{"formula": "NiAl", "sg": "Pm-3m, No. 221", "case": "N interstitial (N_i), ground-state configuration, N adjacent to 2 Ni and 4 Al, N2 gas as the N reservoir", "xc": "r²SCAN", "remark": "not checked against measurements", "solution energy without ZPE correction [eV]": 1.50, "dissolution energy including zero-point vibrational energy [eV]": 1.53}
{"formula": "an extra La atom in amorphous SiOCN with 11% H", "case": "charge +1, Fermi level at mid-gap, mean over cells' lowest sites", "xc": "r2SCAN+rVV10 on r2SCAN geometries", "remark": "not checked against measurements; the glass is a bond-switching model", "solution energy relative to bulk La [eV]": -2.57, "solution energy relative to a free La atom [eV]": -6.78}
{"formula": "In dissolved interstitially in low-k organosilicate glass (SiCOH) with two CH3 groups for every three Si", "case": "charge +1, Fermi level at the gap centre, ⟨lowest-energy site⟩ averaged over the simulation cells", "xc": "DD-PBE0 on r2SCAN geometries", "remark": "not checked against measurements; the glass is a bond-switching model", "solution energy relative to a free In atom [eV]": -1.86}
{"formula": "Ta2N", "sg": "P-31m, No. 162", "case": "Mn incorporated on the Ta sublattice (Mn_Ta), Δμ_i ≤ 0 and vacancy E_f ≥ 0 as the only bounds on the rich limits, no limits from other compounds", "xc": "optB86b-vdW on r2SCAN geometries", "remark": "not checked against measurements", "solution energy of Mn under Ta-rich conditions, relative to bulk Mn [eV]": 1.61, "solution energy of Mn under N-rich conditions, relative to bulk Mn [eV]": 0.06}
{"formula": "TiAl3", "sg": "I4/mmm, No. 139", "case": "Mo incorporated on the Al sublattice (Mo_Al), lowest-energy inequivalent site", "xc": "RPBE on r2SCAN geometries", "remark": "not checked against measurements", "heat of solution of molybdenum (references: bulk Mo and bulk Al) [eV]": 0.91}
{"formula": "TiAl", "sg": "P4/mmm", "case": "F trapped at a vacancy of Ti, F next to 4 Ti, one Al atom moved from its own site to a site of Ti, including the vacancy's formation, F taken from HF with release of H2, removed Ti referred to the pure element", "xc": "RPBE on rescaled r2SCAN geometries", "remark": "not checked against measurements; run without spin, though r2SCAN would give the crystal moments", "solution energy without ZPE correction [eV]": 1.97, "solution energy E_sol with r²SCAN ZPE [eV]": 1.92}
{"formula": "Sb dissolved interstitially in low-k organosilicate glass (SiCOH) with two CH3 groups for every three Si", "case": "charge +2, Fermi level at the gap centre, ⟨lowest-energy site⟩ averaged over the simulation cells", "xc": "r²SCAN", "remark": "not checked against measurements; the glass is a bond-switching model", "solution energy relative to bulk Sb [eV]": 5.64, "solution energy relative to a free Sb atom [eV]": 3.10}
{"formula": "RuAl", "sg": "Pm-3m", "case": "H trapped at a vacancy of Al, H next to 1 Ru and 1 Al, one Ru atom moved from its own site to a site of Al, including the vacancy's formation, H taken from H2 gas, removed Al referred to the pure element", "xc": "PBEsol on rescaled r2SCAN geometries", "remark": "not checked against measurements", "solution energy without ZPE correction [eV]": 3.44, "solution energy E_sol with r²SCAN ZPE [eV]": 3.50}
{"formula": "W2N", "sg": "I41/amd, No. 141", "case": "Al interstitial (Al_i)", "xc": "PBEsol on r2SCAN geometries", "remark": "not checked against measurements; the host's order may not be its lowest; a lower, wholly distorted structure isn't counted; it pushes an atom of N off its site", "solution energy of Al relative to bulk Al [eV]": 6.39}
{"formula": "an extra Cu atom in hydrogenated amorphous silicon carbonitride (SiCN:H) with 39% H", "case": "charge +2, Fermi level at mid-gap, mean over cells' lowest sites", "xc": "HSE06 on r2SCAN geometries", "remark": "not checked against measurements; the glass is a bond-switching model; an electronic state is unsure; the glass settled further in some cells", "solution energy relative to a free Cu atom [eV]": 1.27}
{"formula": "Ta4N5", "sg": "I4/m, No. 87", "case": "Ag incorporated on the Ta sublattice (Ag_Ta)", "xc": "optB86b-vdW on r2SCAN geometries", "remark": "not checked against measurements", "heat of solution of silver (references: bulk Ag and bulk Ta) [eV]": 5.39}
{"formula": "HfO2 in the amorphous state", "case": "one He atom, energetically preferred site in one glass model, centered 2.14 Å from the nearest atom of the unperturbed network, closest approach He–O at 2.25 Å", "xc": "PBE0-D3(BJ) on r2SCAN+rVV10 geometries", "remark": "not checked against measurements; a learned potential made the glass", "gas insertion energy E_ins (w.r.t. the free gas, negative for binding) [eV]": 0.39}